* H2 adsorbed on Ir(111) precovered with 2.5 (Cp) per nm², 1.61 nm² cell: rev-vdW-DF2 net Bader charge on the adsorbate -0.02 e, work function change on adsorption 0.00 eV, highest harmonic wavenumber of the adsorbate 4188 cm-1
* amorphous Ga2O3, O atom (bonded to 3 Ga at 1.87 to 1.93 Å) (the highest in coupling of 3 such), defect-free, quenched sample 8: LAK on r2SCAN geometries (remark: such values missed their lab check; a learned potential made the glass) quadrupole coupling C_Q of ¹⁷O 5.40 MHz
* amorphous gallium-zinc oxide (5:1 Ga:Zn), O atom (neighbours Ga at 1.89 Å (which has 5 O), Ga at 2.00 Å (5 O), Zn at 2.06 Å (5 O), Ga at 2.07 Å (5 O); 3.49 Å from the defect) at interstitial H (charge -1; as H on metal; nearest metals Ga at 1.6 Å, Ga at 2.7 Å, Ga at 3.2 Å, Ga at 3.2 Å and Zn at 3.4 Å): LAK ΔSCF on r2SCAN geometries (remark: not checked against measurements; a learned potential made the glass; usually not the lowest form at this charge; includes a lasting rearrangement of the glass; without the cell's charged background, about 0.2 eV higher per unit of positive charge) core-level O 1s binding-energy shift (relative to its element's mean in the defect-free film) -0.77 eV
* sphalerite ZnTe, substitutional K on the Zn site: HSE06 (remark: not converged with the cell's size; spin-orbit coupling matters here, and is left out; a charge may not be stable; not checked against measurements) transition level above valence band (+1/0) 0.35 eV, transition level below conduction band (+1/0) 1.97 eV
* Ni(CO)4* on Al-terminated NiAl(100): detailed balance with unit sticking on r2SCAN+rVV10//rev-vdW-DF2 (remark: the same calculation in rev-vdW-DF2 missed its lab check on binding energies; some starts fell apart, so it may be short-lived) log10 of the desorption rate constant in s⁻¹ (200 °C) -7.0, log10 of the desorption rate constant in s⁻¹ (300 °C) -2.5, log10 of the desorption rate constant in s⁻¹ (400 °C) 0.6
* V_Ga near the interface of pseudomorphic Al0.25Ga0.75N on GaN(0001), 4.2 Å into the Al0.25Ga0.75N from interface 1, the Ga face, (0001), of GaN against Al0.25Ga0.75N, at a site bonded to 4 N, Fermi level at the VBM of GaN, against α-Ga: HSE06 (remark: one site in one model; the defect moves or rebonds away from this site; a hybrid's energy for a metal is a doubtful reference; not checked against measurements) formation energy (charge +2) 6.48 eV
* sapphire (Al2O3), defect pair of an Y-on-Al substitution and a native O interstitial (Y_Al–O_i), charge +1, C1 symmetry, local vibrational mode: the only one, mainly a stretch of O-O: r2SCAN (remark: its lab check passed, but had no case like this) isotope shift of the harmonic wavenumber (¹⁸O in place of ¹⁶O at the defect's O) -30.5 cm-1, isotope shift of the harmonic wavenumber (¹⁸O in place of ¹⁶O at an O 1.35 Å from the defect's O) -30.6 cm-1
* 4H-SiC (space group P63mc), defect pair of a vanadium-on-Si substitution and a Si vacancy, 4H polytype, charge -1, spin 1, on the hexagonal site of Si and the quasi-cubic site of Si, about Cs symmetry, nucleus: V with 4 C at 1.77 to 2.01 Å, part of the defect, 3.1 Å from the atom with the most spin: r2SCAN on HSE06 geometries (remark: transition-metal guests' couplings missed their lab check; the orbital term is left out, and may be large) isotropic ⁵¹V hyperfine coupling a -1.79 MHz, axial ⁵¹V hyperfine coupling b (A∥ = a + 2b) 2.09 MHz
* interfacial As dangling bond backed by three Ga, with F added, in HfO2/GaAs(110), 0.9 Å beneath interface 1 in GaAs, upper (110) GaAs–HfO2 interface: HSE06 (remark: one site in one model; the passivant doesn't stay bonded at the defect; the defect moves or rebonds away from this site) net spin moment (charge state -2) 0.00 μB, length of the F atom's shortest bond, to Hf (charge state -2) 2.135 Å, intrinsic atomic orbital (IAO) charge of the F atom (charge state -2) -0.50 e
* gas-phase reaction IrBr3 + NH3 → IrBr2(NH2) + HBr: CCSD(T)//PBE0-D3(BJ) (remark: not checked against measurements; a ground state's spin is unsure; the program warned about an electronic state) reaction enthalpy at 298 K 7.5 kJ/mol
* a-InGaZnO4 obtained at a quenching rate of 3 K ps⁻¹, O atom (of a hydroxyl; neighbours Ga at 1.94 Å (which has 5 O), In at 2.29 Å (6 O), In at 2.62 Å (6 O); H at 0.972 Å; 0.97 Å from the defect) at interstitial H (charge +1; as a hydroxyl; nearest metals Ga at 2.5 Å, In at 2.7 Å, Ga at 2.9 Å, In at 3.1 Å and Zn at 3.1 Å), broadening of 1 eV, energy axis shifted so the ZnO peak matches experiment: r2SCAN with a full core hole (remark: not checked against measurements; a learned potential made the glass) peak cross-section of the O K-edge absorption (1st of 2 peaks) 1.47 Mb, peak cross-section of the O K-edge absorption (2nd of 2 peaks) 1.23 Mb
* bilayer of GaSe-type GaInS2 (S-In-Ga-S from the bottom) on HfSe2 sliding from AbC AccA to AbC BaaB stacking, sites labeled bottom to top, uppercase for anions and lowercase for cations, strained to the same lattice parameter: LDA (remark: not checked against measurements; the LDA lacks long-range dispersion) interlayer binding energy (in AbC AccA stacking) 11.28 meV/Å²
* the reaction HCHO* → CH2* + O* on Rh(111) precovered with 2.5 Me-amd per nm², 1.57 nm² cell, Me-amd: N,N'-dimethylacetamidinate: RPBE//rev-vdW-DF2 (remark: not checked against measurements) reaction energy (each species adsorbed separately) -0.06 eV
* Al3Cu2 (space group P-3m1), freestanding (11-20) thin film (t = 0.61 nm), 3 atomic layers thick, [1-100] transport direction, T = 300 K: RPBE on rescaled r2SCAN geometries (remark: not checked against measurements) ballistic conductance per width (Fermi level shifted by -0.2 eV) 6.26 G₀/nm, ballistic conductance per width (Fermi level shifted by -0.1 eV) 6.01 G₀/nm, ballistic conductance per width (Fermi level shifted by +0.1 eV) 5.71 G₀/nm, ballistic conductance per width (Fermi level shifted by +0.2 eV) 6.19 G₀/nm
* loss of one O atom from adsorbed CCHCHCO to the Pt(111) surface, leaving CCHCHC* and O*: r2SCAN+rVV10//rev-vdW-DF2 (remark: not checked against measurements) reaction energy (each species adsorbed separately) 0.42 eV
* alpha-PbO2-type polymorph of TiO2 with 2 gallium and 1 tungsten co-substituted for titanium in every 16 formula units, lowest-energy configuration found, zero stress: PBEsol (remark: the same calculation in r2SCAN+rVV10 missed its lab check; these methods wrongly put other TiO2 phases below rutile; the α-PbO2-type cell's phonons weren't tested) energy relative to the rutile phase -11.9 meV per formula unit
* gaseous MoO(HCOO)Cl2: ωB97M-V//ωB97X-D3(BJ) ground-state spin multiplicity 2
* the transition state in the aqueous oxidation of the Si-Si bond of SiH(OSiH3)2-SiH3 (a cluster model of silicon's native oxide) by H2O2 with HF, 3 further explicit waters, etchant at 1 mol/L, its parts already together, one-step oxidation; at this point: 2 Si-O bonds form, Si-Si breaks, O-O breaks and 4 H transfers: ωB97M-V/SMD//B3LYP-D4 Si-Si Wiberg bond order (bond to the leaving group) 0.71, intrinsic atomic orbital charge on the central Si 1.33 e, intrinsic atomic orbital charge on the leaving Si 0.29 e, Si-O Wiberg bond order (forming bond) 0.51
* amorphous phase of In-Ga-Zn-O with 2:1:1 cation stoichiometry, In atom (bonded to 6 O; 2.69 Å from the defect) at interstitial H (charge -1; as a hydroxyl; nearest metals Zn at 2.6 Å, Ga at 2.7 Å, In at 2.7 Å, In at 2.7 Å and Zn at 3.1 Å): HSE06 on r2SCAN geometries (remark: such values missed their lab check, which had only other elements; a learned potential made the glass; it may ionize in a larger cell; metals trap two of the electrons, and in HSE06 such forms are almost never as stable as charge +1) quadrupole coupling C_Q of ¹¹⁵In 210 MHz
* P21/c HfO2 with 6.25% of the cations replaced by Mg and 6.25% by Mo, fully relaxed, single Hf28Mg2Mo2O64 SQS: r2SCAN+rVV10 effective coordination number of O 3.3, mean bond length of O 2.107 Å
* gaseous Zr(OiPr)4, name: tetraisopropoxozirconium: G0W0@ωB97X-D3(BJ)//ωB97X-D3(BJ) (remark: not checked against measurements) binding energy of occupied level 1 (counted from the highest, with levels of like energy grouped) 9.6 eV, binding energy of occupied level 2 (counted from the highest, with levels of like energy grouped) 10.1 eV, binding energy of occupied level 3 (counted from the highest, with levels of like energy grouped) 10.3 eV, binding energy of occupied level 4 (counted from the highest, with levels of like energy grouped) 10.7 eV, binding energy of occupied level 5 (counted from the highest, with levels of like energy grouped) 12.6 eV, binding energy of occupied level 6 (counted from the highest, with levels of like energy grouped) 12.8 eV
* Si-N bond breaking in silicon nitride (modeled by the cluster Si(NHSiH3)2(NH2)-NHSiH3) by an aqueous etchant of HF plus H3PO4, 1 M pre-complexed etchant, +3 explicit H2O, associative route: ωB97M-V/C-PCM//B3LYP-D4 (remark: this method missed its lab check; ωB97M-V's Si-N barriers are far below those from measured etch rates) Gibbs energy barrier at 25 °C (largest rise from the reactants or any minimum reached first) 42.6 kJ/mol, log10 of the Eyring rate per bond in s⁻¹ (25 °C, 1 mol/L of preassociated etchant) 5.3
* heavily Sn-doped α-Ga2O3 (R-3c), [Sn] = 6.5×10²⁰ cm⁻³ (1.56% of Ga sites), regularly spaced neutral dopants, constrained to the pristine r2SCAN cell, no SO coupling: TASK on r2SCAN geometries (remark: not checked against measurements) Fermi level above the conduction band edge (undoped host with as many electrons in rigid bands) 0.822 eV, density of states at the Fermi level (undoped host with as many electrons in rigid bands) 1.4e+21 per eV per cm³
* WO3 (space group P21/c), Ru at an interstitial site (Ru_i): G₀W₀@r2SCAN + r2SCAN relaxation energies (remark: a lower state may be missing; less sure for a partly filled d or f shell; a charge may not be stable; the host's gap is unsure; not converged with the cell's size; not checked against measurements) transition level above valence band (+3/+2) 2.40 eV